DFT results

* gaseous IrClBr, name: bromochloroiridium: CCSD(T)//ωB97X-D3(BJ) (remark: not checked against measurements; a ground state's spin is unsure) adiabatic ionization energy 9.80 eV
* gaseous OsO3, name: osmium trioxide: PBE0-D3(BJ)//ωB97X-D3(BJ) (remark: not checked against measurements) adiabatic ionization energy 11.13 eV, vertical electron affinity 2.23 eV, adiabatic electron affinity 2.47 eV, anion vertical detachment energy 2.83 eV
* gaseous SiCl(AsH3), name: (arsine)chlorosilicon: ωB97M-V//ωB97X-D3(BJ) (remark: not checked against measurements) adiabatic ionization energy 6.41 eV
* gaseous InMe2(C2H4), name: (ethylene)dimethylindium: ωB97M-V//ωB97X-D3(BJ) (remark: not checked against measurements) adiabatic ionization energy 5.45 eV
* gaseous C6F14, name: perfluorohexane: r²SCAN-D4//ωB97X-D3(BJ) adiabatic ionization energy 10.82 eV
* gaseous Ge(SiH3)4, name: tetrakis(silyl)germane: B2GP-PLYP-D3(BJ)//ωB97X-D3(BJ) (remark: not checked against measurements) adiabatic ionization energy 8.64 eV, adiabatic electron affinity 0.11 eV, anion vertical detachment energy 1.47 eV
* gaseous GaMe(NH2)2, name: diamido(methyl)gallium: PBE0-D3(BJ)//ωB97X-D3(BJ) (remark: not checked against measurements) adiabatic ionization energy 8.48 eV
* gaseous C3H13O4Si4 (SMILES C[SiH]1O[SiH]O[SiH](C)O[SiH](C)O1): ωB97M-V//ωB97X-D3(BJ) (remark: not checked against measurements) adiabatic ionization energy (the cation is rearranged) 5.40 eV
* gaseous Zn(CF3)2, name: bis(trifluoromethyl)zinc: PBE0-D3(BJ)//ωB97X-D3(BJ) (remark: not checked against measurements) adiabatic ionization energy 9.99 eV, adiabatic electron affinity 0.98 eV, anion vertical detachment energy 2.17 eV
* gaseous SbH2(NEtMe), name: (ethylmethylamido)dihydridoantimony: CCSD(T)//ωB97X-D3(BJ) (remark: not checked against measurements; the ion is at best metastable) adiabatic ionization energy 7.57 eV, adiabatic electron affinity -0.23 eV, anion vertical detachment energy 0.90 eV
* gaseous GaCl3(PH3), name: trichloro(phosphine)gallium: r²SCAN-D4//ωB97X-D3(BJ) (remark: not checked against measurements; DFT may falsely share the charge between the ion's pieces) adiabatic ionization energy (the cation is in loosely held pieces) 9.61 eV
* gaseous AlH(NMe2)2, name: bis(dimethylamido)hydridoaluminium: CCSD(T)//ωB97X-D3(BJ) (remark: not checked against measurements) adiabatic ionization energy 7.80 eV